At the r2SCAN+rVV10 level, a hydrogen interstitial (H_{i}) in zinc-blende indium phosphide shows a nearest-neighbour distance d_NN of H (neighbour: P), charge +1 of 1.39 angstrom and a nearest-neighbour distance d_NN of H (neighbour: In), charge -1 of 2.09 angstrom.
At the DFT (r2SCAN) level, cubic boron nitride in #216 (pure shear stress on the (111) plane in the [11-2] direction) shows a strain perpendicular to the slip plane at a shear strain of 21% of 1.0 %, a strain perpendicular to the slip plane at a shear strain of 24.5% of 1.3 %, a strain perpendicular to the slip plane at a shear strain of 28% of 1.6 %, a strain perpendicular to the slip plane at a shear strain of 30.6% of 2.0 %, a strain perpendicular to the slip plane at a shear strain of 31.5% of 1.8 % and a strain perpendicular to the slip plane at a shear strain of 32.4% of 1.7 %.
At the LAK on r2SCAN geometries level, a Zn atom (bonded to 4 O; 3.82 Å from the defect) at interstitial H (charge -1; as a hydroxyl; nearest metals Ga at 2.4 Å, Ga at 2.5 Å, Zn at 2.6 Å, Zn at 2.7 Å and In at 2.8 Å) in a-In–Ga–Zn–O with cation ratio In:Ga:Zn = 1:3:2 (remark: such values missed their lab check; a learned potential made the glass; metals trap two of the electrons, and in HSE06 such forms are almost never as stable as charge +1) shows a nuclear quadrupole coupling constant C_Q of ⁶⁷Zn of 27.2 MHz.
According to transition-state theory on rev-vdW-DF2//r2SCAN+rVV10, the reaction [C4H7O2]* + HfCp(NMe2)3 → NMe2* + [C4H7O2]Hf(C5H5)(NMe2)2 (HfCp(NMe2)3 = (cyclopentadienyl)tris(dimethylamido)hafnium) at a full inhibitor layer of butanoic acid (bound by nPrCOOH + NH2* → C4H7O2* + NH3; 4.3 per nm²) on amorphous Si3N4, surface groups: 4.3 NH2/nm² + 4.3 NH/nm² (1.16 nm² supercell, gas pressure 10 Pa) (remark: not checked against measurements; from a constrained structure, not a true saddle; its edge-sharing tetrahedra may be unusually reactive; one patch of a glass that a learned potential made; the slab has a lower form; with estimated vibrations) has a lg(k/s⁻¹) for the reaction starting from the adsorbed state, 250 °C of -55.0.